Simulation summary

Calculations on wurtzite AlN with Y on 25% of the cation sites, with the dopants confined to every second basal plane (stress-free, Al36Y12N48 cell, single domain) with DFT-PBEsol (remark: not checked against measurements) yield a piezoelectric stress coefficient e33 of 1.55 C m⁻², a piezoelectric stress coefficient e31 of -0.54 C m⁻², a piezoelectric stress coefficient e15 of -0.49 C m⁻² and an e31,eff of a substrate-clamped thin film of -1.24 C m⁻².

With r2SCAN ΔSCF on r2SCAN+rVV10 geometries, we obtain for a surface Ni atom (bonded to H, 6 Al and 4 Ni, and to Al of the adsorbate; level with the adsorbate-free surface's top heavy atom) beside intact adsorbed AlHMe2 on bare NiAl (110) substrate (surface coverage 1.08 nm⁻²) (remark: its lab check passed, but had no case like this; partly dissociated, with a bond stretched by over 18%) a Ni 2p3/2 core-level binding energy relative to EF (calibrated against one experimental peak) of 853.27 eV, a Ni 2p3/2 binding energy shift relative to the substrate peak of 0.40 eV, a Ni 2p3/2 initial-state shift vs. the substrate line of 0.46 eV and a ΔBE_final(Ni 2p3/2) vs. substrate peak of -0.06 eV.

With RPBE on r2SCAN+rVV10 geometries, we obtain for a hexagonal wurtzite Zn0.67Mg0.33O(0001) slab between the Ti-terminated (111) surfaces of two TiN electrodes shorted together (single-domain film of 8 cation layers, zigzag-chain ordering of the minority cation, NaCl-type TiN coherently strained to the film) (remark: the same calculation in r2SCAN+rVV10 missed its lab check; the electrode is strained by up to 6.1%; an interface reacted; carriers spilled into the film in r2SCAN+rVV10, so barriers and fields reflect a pinned band edge, not the interface; includes any change in the interface's bonding) a change in electron Schottky barrier height on polarization reversal (P away from minus toward the electrode) of -1.40 eV.

Calculations on adsorbed F atom on TiN(100) with mixed N–Ti termination with optB88-vdW//rev-vdW-DF2 (remark: the same calculation in rev-vdW-DF2 missed its lab check) yield an E_ads (negative if bound) of -5.56 eV and a formation energy ΔEf with respect to gaseous HF and H2 of -1.76 eV.